First-principles data

rev-vdW-DF2 run on pristine Au(111), ordered monolayer of the carboxylic acid C11H5F17O2 (R-COOH → RCOO* + ½ H2, R = 1H,1H,2H,2H-perfluorodecyl), 3.43 molecules per nm², 1 per cell (remark: this kind of calculation missed its lab check; without the herringbone reconstruction) finished: height of the monolayer's topmost atom above that of the uncoated surface, excluding hydrogen atoms = 14.5 Å
rev-vdW-DF2 run on adsorbate-free AlN(10-10), ordered monolayer of the thiol C12H10S (R-SH → RS* + H*, R = biphenyl-4-yl, H* on a surface anion), 3.24 molecules per nm², 1 per cell (remark: this kind of calculation missed its lab check) finished: height of the monolayer's topmost atom above that of the uncoated surface, excluding hydrogen atoms = 7.9 Å
rev-vdW-DF2 run on clean wurtzite ZnO(10-10) slab, ordered monolayer of the amine C8H19N (R-NH2 → RNH2*, R = octyl), 3.98 molecules per nm², 2 per cell (remark: this kind of calculation missed its lab check) finished: height of the monolayer's topmost atom above that of the uncoated surface, excluding hydrogen atoms = 8.5 Å
rev-vdW-DF2 run on uncovered (110) surface of SnO2 with the rutile structure, ordered monolayer of the phosphonic acid C11H25O4P (R-PO(OH)2 → RPO3H* + H*, R = 11-hydroxyundecyl, H* on a surface anion), 3.11 molecules per nm², 2 per cell (remark: this kind of calculation missed its lab check; sensitive to the slab's thickness; a proton has passed between the heads, so the equation gives their average form) finished: height of the monolayer's topmost atom above that of the uncoated surface, excluding hydrogen atoms = 10.1 Å
rev-vdW-DF2 run on pristine Ir(111), ordered monolayer of the sulfonic acid C6H6O3S (R-SO3H → RSO3* + ½ H2, R = phenyl), 5.24 molecules per nm², 2 per cell (remark: this kind of calculation missed its lab check) finished: height of the monolayer's topmost atom above that of the uncoated surface, excluding hydrogen atoms = 7.2 Å
rev-vdW-DF2 run on bare RuAl(110), ordered monolayer of the alkyne C6H10 (R-C≡CH → RCC* + ½ H2, R = butyl), 3.19 molecules per nm², 2 per cell (remark: this kind of calculation missed its lab check; r2SCAN+rVV10's magnetism here may be an artefact) finished: height of the monolayer's topmost atom above that of the uncoated surface, excluding hydrogen atoms = 4.3 Å
rev-vdW-DF2 run on pristine Ni(111), ordered monolayer of the thiol C12H23F3S (R-SH → RS* + ½ H2, R = 12,12,12-trifluorododecyl), 3.85 molecules per nm², 1 per cell (remark: this kind of calculation missed its lab check) finished: height of the monolayer's topmost atom above that of the uncoated surface, excluding hydrogen atoms = 12.5 Å
rev-vdW-DF2 run on pristine Re(0001), ordered monolayer of the phosphonic acid C8H19O3P (R-PO(OH)2 → RPO3H* + ½ H2, R = octyl), 5.08 molecules per nm², 1 per cell (remark: this kind of calculation missed its lab check) finished: height of the monolayer's topmost atom above that of the uncoated surface, excluding hydrogen atoms = 11.8 Å
rev-vdW-DF2 run on bare tetragonal SrTiO3(001), TiO2-ended, ordered monolayer of the amine C10H6F17N (R-NH2 → RNH2*, R = 1H,1H,2H,2H-perfluorodecyl), 3.3 molecules per nm², 1 per cell (remark: this kind of calculation missed its lab check) finished: height of the monolayer's topmost atom above that of the uncoated surface, excluding hydrogen atoms = 12.9 Å
rev-vdW-DF2 run on adsorbate-free ZrN(100), ordered monolayer of the thiol C12H26S (R-SH → RS* + ½ H2, R = dodecyl), 3.18 molecules per nm², 1 per cell (remark: this kind of calculation missed its lab check) finished: height of the monolayer's topmost atom above that of the uncoated surface, excluding hydrogen atoms = 10.6 Å
rev-vdW-DF2 run on bare TiN(100), ordered monolayer of the sulfonic acid C18H38O3S (R-SO3H → RSO3* + ½ H2, R = octadecyl), 4.48 molecules per nm², 2 per cell (remark: this kind of calculation missed its lab check) finished: height of the monolayer's topmost atom above that of the uncoated surface, excluding hydrogen atoms = 20.8 Å
rev-vdW-DF2 run on uncovered β-Ga2O3 (010) surface, ordered monolayer of the thiol C4H10S (R-SH → RS* + H*, R = butyl, H* on a surface anion), 4.37 molecules per nm², 3 per cell (remark: this kind of calculation missed its lab check) finished: height of the monolayer's topmost atom above that of the uncoated surface, excluding hydrogen atoms = 5.9 Å
rev-vdW-DF2 run on bare MgO(100), ordered monolayer of the phosphonic acid C6H7O3P (R-PO(OH)2 → RPO3H* + H*, R = phenyl, H* on a surface anion), 4.55 molecules per nm², 2 per cell (remark: this kind of calculation missed its lab check; protons moved, so the layer isn't quite the equation's product; the molecules pull a cation off the surface, and may etch it) finished: height of the monolayer's topmost atom above that of the uncoated surface, excluding hydrogen atoms = 7.2 Å
rev-vdW-DF2 run on pristine Co(0001), ordered monolayer of the carboxylic acid C19H38O2 (R-COOH → RCOO* + ½ H2, R = octadecyl), 3.81 molecules per nm², 1 per cell (remark: this kind of calculation missed its lab check) finished: height of the monolayer's topmost atom above that of the uncoated surface, excluding hydrogen atoms = 18.5 Å
rev-vdW-DF2 run on bare Pt(111), ordered monolayer of the amine C6H7N (R-NH2 → RNH2*, R = phenyl), 3.75 molecules per nm², 1 per cell (remark: this kind of calculation missed its lab check) finished: height of the monolayer's topmost atom above that of the uncoated surface, excluding hydrogen atoms = 5.1 Å
rev-vdW-DF2 run on uncovered (110) surface of TiO2 with the rutile structure, ordered monolayer of the thiol C11H24S (R-SH → RS* + H*, R = undecyl, H* on a surface anion), 2.61 molecules per nm², 1 per cell (remark: this kind of calculation missed its lab check; sensitive to the slab's thickness) finished: height of the monolayer's topmost atom above that of the uncoated surface, excluding hydrogen atoms = 7.8 Å
rev-vdW-DF2 run on clean Ta-terminated θ-TaN(0001), ordered monolayer of the amine C10H6F17N (R-NH2 → RNH2*, R = 1H,1H,2H,2H-perfluorodecyl), 2.69 molecules per nm², 1 per cell (remark: this kind of calculation missed its lab check) finished: height of the monolayer's topmost atom above that of the uncoated surface, excluding hydrogen atoms = 11.7 Å
rev-vdW-DF2 run on β-phase Si3N4(0001) (areal densities: OH 6.0 nm⁻², NH 6.0 nm⁻²), ordered monolayer of the silanetriol C12H25F3O3Si (O-H* + R-Si(OH)3 → O-Si(OH)2R* + H2O, R = 12,12,12-trifluorododecyl), 2 molecules per nm², 1 per cell (remark: this kind of calculation missed its lab check; the silanes aren't cross-linked) finished: height of the monolayer's topmost atom above that of the uncoated surface, excluding hydrogen atoms = 8.4 Å
rev-vdW-DF2 run on fully OH-capped 4H-SiC(0001) surface, one OH per topmost Si, ordered monolayer of the aminosilane C15H33NSi (O-H* + R-SiMe2(NMe2) → O-SiMe2R* + HNMe2, R = undec-10-enyl), 3.05 molecules per nm², 1 per cell (remark: this kind of calculation missed its lab check; on the hexagonally stacked one of this polytype's two terraces; the reference surface relaxed to a lower form) finished: height of the monolayer's topmost atom above that of the uncoated surface, excluding hydrogen atoms = 10.4 Å
rev-vdW-DF2 run on bare α-Al2O3(1-102), ordered monolayer of the alcohol C10H5F17O (R-OH → RO* + H*, R = 1H,1H,2H,2H-perfluorodecyl, H* on a surface anion), 2.74 molecules per nm², 2 per cell (remark: this kind of calculation missed its lab check) finished: height of the monolayer's topmost atom above that of the uncoated surface, excluding hydrogen atoms = 10.7 Å
rev-vdW-DF2 run on pristine Rh(111), ordered monolayer of the thiol C11H24S (R-SH → RS* + ½ H2, R = undecyl), 4.02 molecules per nm², 1 per cell (remark: this kind of calculation missed its lab check) finished: height of the monolayer's topmost atom above that of the uncoated surface, excluding hydrogen atoms = 11.9 Å
rev-vdW-DF2 run on Si(110), with one H on each top Si atom, ordered monolayer of the alkyne C8H6 (Si-H* + R-C≡CH → Si-CH=CHR*, R = phenyl), 3.19 molecules per nm², 2 per cell (remark: this kind of calculation missed its lab check) finished: height of the monolayer's topmost atom above that of the uncoated surface, excluding hydrogen atoms = 6.0 Å
rev-vdW-DF2 run on adsorbate-free NiAl(110), ordered monolayer of the carboxylic acid C12H24O2 (R-COOH → RCOO* + ½ H2, R = undecyl), 4.33 molecules per nm², 1 per cell (remark: this kind of calculation missed its lab check) finished: height of the monolayer's topmost atom above that of the uncoated surface, excluding hydrogen atoms = 13.9 Å
rev-vdW-DF2 run on pristine W(110), ordered monolayer of the carboxylic acid C9H18O2 (R-COOH → RCOO* + ½ H2, R = octyl), 4.72 molecules per nm², 1 per cell (remark: this kind of calculation missed its lab check; a carboxylate has bent over, and binds through its carbon too) finished: height of the monolayer's topmost atom above that of the uncoated surface, excluding hydrogen atoms = 10.1 Å
rev-vdW-DF2 run on hydroxylated monoclinic-phase HfO2 (001), bridging OH density 7.6 per nm², ordered monolayer of the aminosilane C16H37NSi (O-H* + R-SiMe2(NMe2) → O-SiMe2R* + HNMe2, R = dodecyl), 2.53 molecules per nm², 2 per cell (remark: this kind of calculation missed its lab check) finished: height of the monolayer's topmost atom above that of the uncoated surface, excluding hydrogen atoms = 9.9 Å
rev-vdW-DF2 run on pristine Cu(100), ordered monolayer of the alcohol C12H26O (R-OH → RO* + ½ H2, R = dodecyl), 3.94 molecules per nm², 1 per cell (remark: this kind of calculation missed its lab check) finished: height of the monolayer's topmost atom above that of the uncoated surface, excluding hydrogen atoms = 11.8 Å
rev-vdW-DF2 run on adsorbate-free GaN(10-10), ordered monolayer of the alcohol C4H10O (R-OH → RO* + H*, R = butyl, H* on a surface anion), 2.43 molecules per nm², 2 per cell (remark: this kind of calculation missed its lab check) finished: height of the monolayer's topmost atom above that of the uncoated surface, excluding hydrogen atoms = 3.1 Å
rev-vdW-DF2 run on pristine Mo(110), ordered monolayer of the thiol C6HF5S (R-SH → RS* + ½ H2, R = pentafluorophenyl), 3.58 molecules per nm², 2 per cell (remark: this kind of calculation missed its lab check) finished: height of the monolayer's topmost atom above that of the uncoated surface, excluding hydrogen atoms = 7.4 Å